{"compound": "Ca8Zn2Al", "space_group": "Immm", "method": "r2SCAN", "Ca–Zn nearest-neighbor distance [angstrom]": 3.21, "shortest Ca–Ca bond length [angstrom]": 3.31, "Ca–Al nearest-neighbor distance [angstrom]": 3.35}
{"compound": "C15H9ClO", "space_group": "P21", "method": "r²SCAN+rVV10", "C–H nearest-neighbor distance [angstrom]": 1.08, "C–O nearest-neighbor distance [angstrom]": 1.22, "shortest C–C bond length [angstrom]": 1.36, "C–Cl nearest-neighbor distance [angstrom]": 1.74}